Calculated properties

DFT (r2SCAN) run on La3NpO4Cl4 (space group P4mm) finished: atomic volume = 19.4 A^3/atom
r²SCAN+U run on Na3NiOs2O9 (space group P-3m1) finished: atomic volume = 11.3 A^3/atom
DFT (r2SCAN) run on orthorhombic Fe₃GeN (space group Cmcm) finished: atomic volume = 11.2 A^3/atom
DFT (r2SCAN) run on tetragonal Sr₂CaZn₃ (space group P4/mmm) finished: atomic volume = 27.6 A^3/atom
DFT (r2SCAN) run on Sm5Nb2O12 (space group C2/m) finished: atomic volume = 14.3 A^3/atom
DFT (r2SCAN) run on monoclinic ordered NaSe₀.₅S₁.₅ (space group P2₁/c) finished: atomic volume = 24.1 A^3/atom
DFT (r2SCAN) run on tetragonal SrMgPt₂In (space group I4̄m2) finished: atomic volume = 22.3 A^3/atom
DFT (r2SCAN) run on monoclinic Ca₅Pd₄ (space group C2/m) finished: atomic volume = 24.6 A^3/atom